First-principles data

At the r2SCAN+rVV10 level, the reaction SiH2(NEt2)2 → C8H21N2Si* + H* (by C-H scission; SiH2(NEt2)2 = bis(diethylamino)silane) at a full inhibitor layer of butanethiol (bound by BuSH → C4H9S* + ½ H2; 6.1 per nm²), less one molecule per cell, on pristine Cu(111) (1.48 nm² supercell) (remark: not checked against measurements) shows a reaction energy before product desorption, relative to the separated reactants of 1.11 eV.
At the transition-state theory on optB88-vdW//r2SCAN+rVV10 level, the reaction Hf(NMe2)4 → C8H23HfN4* + H* (by C-H scission, on the surface's metal atoms; Hf(NMe2)4 = tetrakis(dimethylamido)hafnium) at a full inhibitor layer of ethanol (bound by EtOH → C2H5O* + ½ H2; 7.8 per nm²), less one molecule per cell, on bare TaN(100) (cubic, distorted) (at a gas pressure of 10 Pa, in a 1.54 nm² simulation cell) (remark: not checked against measurements; a product has no bond to the surface, and might desorb; assumes that the H is carried off; its electronic state is in doubt; the ideal slab's distortion is peculiar to this cell; with estimated vibrations) shows a log10 of the net turnover frequency in s⁻¹ at 150 °C, neglecting competing reactions of -26.8, a log10 of the net turnover frequency in s⁻¹ at 250 °C, neglecting competing reactions of -23.3 and a log10 of the net turnover frequency in s⁻¹ at 350 °C, neglecting competing reactions of -21.0.
At the optB88-vdW//r2SCAN+rVV10 level, the reaction [C6H6N]* + TiBr4 → Br* + [C6H6N]TiBr3 at a full inhibitor layer of aniline (bound by aniline → C6H6N* + ½ H2; 4.5 per nm²) on TiN (100), bare (1.78 nm² supercell) (remark: not checked against measurements; other bonds change too) shows a reaction energy before product desorption, relative to the separated reactants of 0.27 eV and a reaction energy between isolated reactants and isolated products of 1.28 eV.
At the ωB97M-V//r2SCAN+rVV10 level, the reaction N-H* + Ru(PhEt)(Et-chd) → N-Ru(PhEt)(Et-chd·H)* (Ru(PhEt)(Et-chd) = (1-ethyl-1,4-cyclohexadiene)(ethylbenzene)ruthenium) on amorphous Si2N2O functionalized with NH2 at 1.7/nm², OH at 3.4/nm² and NH at 3.4/nm² (1.18 nm² supercell) (remark: not checked against measurements; its edge-sharing tetrahedra may be unusually reactive; one patch of a glass that a learned potential made; the slab has a lower form) shows a reaction energy before product desorption, relative to the separated reactants of 0.14 eV.
At the optB88-vdW//r2SCAN+rVV10 level, tricarbonyl(trimethylenemethane)ruthenium adsorbed on a full inhibitor layer of diethyl sulfide (bound by Et2S → C2H5S* + C2H5*; 2.5 per nm²) on pristine Ru(0001) (1.57 nm² supercell) (remark: not checked against measurements) shows a non-dissociative adsorption energy (negative if bound) of -0.83 eV.
At the rev-vdW-DF2//r2SCAN+rVV10 level, the reaction Hf(NMe2)4 → Hf(NMe2)3* + NMe2* (Hf(NMe2)4 = tetrakis(dimethylamido)hafnium) at a full inhibitor layer of (dimethylamino)trimethylsilane (bound by SiMe3(NMe2) → SiC5H14N* + H*; 2.7 per nm²) on clean (111) face of CoSi2 exposing a Si-Co-Si triple layer (1.10 nm² supercell) (remark: not checked against measurements; a surface atom is drawn up, over an unknown barrier; from a constrained structure, not a true saddle) shows an apparent barrier (transition state vs. separated reactants) of 3.71 eV, an Ea from the adsorbed state of 4.36 eV and a change in transition-state energy due to the inhibitor (inhibited − uninhibited, most favorable site on each) of 6.31 eV.
According to transition-state theory on HSE06-D3(BJ)//r2SCAN+rVV10, tricarbonyl(trimethylenemethane)ruthenium adsorbed on bare a-Al2O3 (at a gas pressure of 10 Pa, in a 1.11 nm² simulation cell) (remark: not checked against measurements; one patch of a glass that a learned potential made; the adsorbed molecule has a nearly broken bond) has a log10(θ) at adsorption-desorption equilibrium for the intact molecule, 250 °C, reactions ignored of -1.1.
At the transition-state theory on optB88-vdW//r2SCAN+rVV10 level, the reaction [C4H9O3P]H* + HfCl4 → [C4H9O3P]HfCl3* + HCl at a full inhibitor layer of butylphosphonic acid (bound by BuPO3H2 + OH* → PC4H10O3* + H2O; 1.4 per nm²), less one molecule per cell, on amorphous WO3 with 4.1 OH per nm² (a model of tungsten's native oxide) (1.46 nm² cell, gas at 10 Pa) (remark: not checked against measurements; one patch of a glass that a learned potential made; with estimated vibrations) shows an Arrhenius activation energy for reaction from the adsorbed state (250 °C) of 0.28 eV, a log k (base 10, k in s⁻¹) for the surface reaction from the adsorbed state at 250 °C of 10.5, a log10 of the back-reaction rate constant in s⁻¹ at 250 °C of 11.7, a −kB d ln k_des/d(1/T) of the gaseous product at 250 °C of 0.33 eV, a log10 of the first-order rate constant for desorption of the gaseous product in s⁻¹ at 250 °C of 12.7 and a log10 of the reactive sticking coefficient at 250 °C of 0.0.
At the transition-state theory on optB88-vdW//r2SCAN+rVV10 level, tetrakis(dimethylamido)hafnium adsorbed on a full inhibitor layer of (dimethylamino)trimethylsilane (bound by SiMe3(NMe2) → SiC5H14N* + ½ H2; 2.0 per nm²), less one molecule per cell, on pristine Rh(111) (at a gas pressure of 10 Pa, in a 0.99 nm² simulation cell) (remark: not checked against measurements; its electronic state is in doubt; r2SCAN+rVV10's magnetism here may be an artefact; with estimated vibrations) shows a log10(θ) at adsorption-desorption equilibrium for the intact molecule, 250 °C, reactions ignored of -3.2.
At the ωB97M-V//r2SCAN+rVV10 level, the reaction [C8H17O3P]H* + Hf(NMe2)4 → [C8H17O3P]Hf(NMe2)3* + HNMe2 (Hf(NMe2)4 = tetrakis(dimethylamido)hafnium) at a full inhibitor layer of octylphosphonic acid (bound by OctPO3H2 + NH2* → PC8H18O3* + NH3; 4.3 per nm²), less one molecule per cell, on amorphous Si3N4 with 4.3 NH2 and 4.3 NH per nm² (1.16 nm² cell) (remark: not checked against measurements; from a constrained structure, not a true saddle; its edge-sharing tetrahedra may be unusually reactive; one patch of a glass that a learned potential made; the reference layer relaxed to a lower form; the slab has a lower form) shows an apparent barrier (transition state vs. separated reactants) of 0.33 eV and an Ea from the adsorbed state of 1.09 eV.
According to optB88-vdW//r2SCAN+rVV10, tricarbonyl(trimethylenemethane)ruthenium adsorbed on a full inhibitor layer of aniline (bound by aniline + OH* → C6H6N* + H2O; 2.7 per nm²), less one molecule per cell, on amorphous MoO3, OH coverage 4.1 nm⁻² (native MoOx model) (1.46 nm² supercell) (remark: not checked against measurements; one patch of a glass that a learned potential made) has a non-dissociative adsorption energy (negative if bound) of -1.22 eV.
According to transition-state theory on HSE06-D3(BJ)//r2SCAN+rVV10, the reaction Ru(tmm)(CO)3 → Ru(tmm)(CO)2* + CO (Ru(tmm)(CO)3 = tricarbonyl(trimethylenemethane)ruthenium) on hydroxylated rutile SnO2(110) surface, terminal OH density 4.7 nm⁻² and bridging OH density 4.7 nm⁻² (at a gas pressure of 10 Pa, in a 1.29 nm² simulation cell) (remark: not checked against measurements; sensitive to the slab's thickness; with estimated vibrations) has a −kB d ln k_des/d(1/T) of the gaseous product at 250 °C of 0.20 eV and a log10 of the first-order rate constant for desorption of the gaseous product in s⁻¹ at 250 °C of 11.3.
According to transition-state theory on r2SCAN+rVV10, GaCl3 adsorbed on a full inhibitor layer of (dimethylamino)trimethylsilane (bound by SiMe3(NMe2) + H* → SiC3H9* + C2H7N; 2.5 per nm²) on a-HfO2 with an OH site density of 6.7 sites/nm² (1.19 nm² supercell) (remark: not checked against measurements; one patch of a glass that a learned potential made; with estimated vibrations) has an Arrhenius parameter Ea of molecular desorption at 250 °C of 1.88 eV, a log10 of the prefactor of molecular desorption in s⁻¹ at 250 °C of 18.2, a common logarithm of k_des in s⁻¹ for the molecularly adsorbed species leaving intact at 150 °C of -4.2, a common logarithm of k_des in s⁻¹ for the molecularly adsorbed species leaving intact at 250 °C of 0.1 and a common logarithm of k_des in s⁻¹ for the molecularly adsorbed species leaving intact at 350 °C of 3.0.
According to r2SCAN+rVV10, the reaction MoF6 → MoF4* + F* + F* at a full inhibitor layer of bis(dimethylamino)dimethylsilane (bound by SiMe2(NMe2)2 → SiC6H17N2* + ½ H2; 2.0 per nm²), less one molecule per cell, on pristine Mo(110) (1.54 nm² supercell) (remark: not checked against measurements) has a reaction energy before product desorption, relative to the separated reactants of -6.19 eV.
At the rev-vdW-DF2//r2SCAN+rVV10 level, the reaction O-H* + Ru(EtCp)2 → O-Ru(EtCp)* + EtCpH (Ru(EtCp)2 = bis(ethylcyclopentadienyl)ruthenium) at a full inhibitor layer of (tert-butyl)(dimethylamino)dimethylsilane (bound by SiMe2(tBu)(NMe2) + H* → SiC6H15* + C2H7N; 2.1 per nm²), less one molecule per cell, on a-SiO2 with an OH site density of 4.1 sites/nm² (1.45 nm² supercell) (remark: not checked against measurements; one patch of a glass that a learned potential made; the slab has a lower form) shows a reaction energy before product desorption, relative to the separated reactants of 1.15 eV and a reaction energy between isolated reactants and isolated products of 2.17 eV.
According to transition-state theory on r2SCAN+rVV10, the reaction O-[C3H9Si]* + HfCl4 → O-HfCl3* + [C3H9Si]Cl at a full inhibitor layer of (dimethylamino)trimethylsilane (bound by SiMe3(NMe2) + H* → SiC3H9* + C2H7N; 2.8 per nm²) on hydroxylated wurtzite ZnO(0001), with 5.6 bridging OH per nm² (1.44 nm² cell, gas at 10 Pa) (remark: not checked against measurements; from a constrained structure, not a true saddle; the polar slab has an unscreened field; the top may be a constrained point on the way into the layer; with estimated vibrations) has a log10 of the net turnover frequency in s⁻¹ at 150 °C, neglecting competing reactions of -3.2, a log10 of the net turnover frequency in s⁻¹ at 250 °C, neglecting competing reactions of -2.7 and a log10 of the net turnover frequency in s⁻¹ at 350 °C, neglecting competing reactions of -2.3.